Calculated properties

Within r2SCAN molecular dynamics, the recoil ejection of ZrBr2 from the surface of initially bare monoclinic ZrO2(-111), then modified (O replaced by 2 Br: 5.3 per nm²) (kick along the outward normal to the group ZrBr2 as a whole, which has 2 Zr-O and 2 Zr-Br bonds to the surface and whose Zr lies 1.93 Å below the highest atom, 1.33 nm² cell at 0 K, one trajectory after a recoil of 12.04 eV, the departing fragment being the kicked atoms with any ligands that hung on them, less any that have broken away) (remark: may be off, as the trajectory didn't conserve energy well) is found to have a Δz_frag at t = 167.42 fs of 3.53 angstrom, a Δz_frag at t = 202.58 fs of 4.01 angstrom, a Δz_frag at t = 245.78 fs of 4.53 angstrom and a Δz_frag at t = 292.1 fs of 5.02 angstrom.
The recoil ejection of SiF3 from the surface of HF-modified H-Si(111) (originally one H on each top Si, 5.2 HF/nm² added) (kick along the outward normal to the group SiF3 as a whole, which has 1 Si-Si bond to the surface and whose Si lies 1.13 Å below the highest atom, 1.15 nm² cell at 0 K, one trajectory after a recoil of 6.271 eV, the departing fragment being the kicked atoms with any ligands that hung on them, less any that have broken away) was studied in r2SCAN molecular dynamics, where its Δz_frag at t = 14.8 fs equals 0.55 angstrom, its Δz_frag at t = 28.3 fs equals 1.03 angstrom, its Δz_frag at t = 43.3 fs equals 1.51 angstrom, its Δz_frag at t = 61.3 fs equals 2.02 angstrom, its Δz_frag at t = 82.3 fs equals 2.52 angstrom and its Δz_frag at t = 109.3 fs equals 3.01 angstrom.
The recoil ejection of SiF(OH) from the surface of amorphous SiO₂ with free surface OH in reconstructed form, with HF added at 0.7 per nm² (kick along the outward normal to the group SiF(OH) as a whole, which has 2 Si-O bonds to the surface and whose Si lies 1.39 Å below the highest atom, 1.45 nm² cell at 0 K, one trajectory after a recoil of 18.65 eV, the departing fragment being the kicked atoms with any ligands that hung on them, less any that have broken away) was studied in r2SCAN molecular dynamics (remark: a learned potential made the glass), where its Δz_frag at t = 7.19 fs equals 0.53 angstrom, its Δz_frag at t = 15.5 fs equals 1.06 angstrom, its Δz_frag at t = 23.93 fs equals 1.52 angstrom, its Δz_frag at t = 36.54 fs equals 2.01 angstrom, its Δz_frag at t = 61.71 fs equals 2.50 angstrom and its Δz_frag at t = 103.71 fs equals 3.00 angstrom.
The recoil ejection of Mo from the surface of monolayer of MoS2, then modified (S replaced by Cl: 2.9 per nm²) (kick along the outward normal to the Mo atom, which has 4 Mo-S and 2 Mo-Cl bonds to the surface and lies 1.90 Å below the highest atom, 1.40 nm² cell at 0 K, one trajectory after a recoil of 12.14 eV, the departing fragment being the kicked atoms with any ligands that hung on them, less any that have broken away) was studied in r2SCAN molecular dynamics, where its Δz_frag at t = 140.9 fs equals 3.52 angstrom, its Δz_frag at t = 174.57 fs equals 4.06 angstrom, its Δz_frag at t = 211.35 fs equals 4.52 angstrom, its Δz_frag at t = 307.38 fs equals 5.03 angstrom, its Δz_frag at t = 369.62 fs equals 5.54 angstrom and its Δz_frag at t = 407.02 fs equals 6.03 angstrom.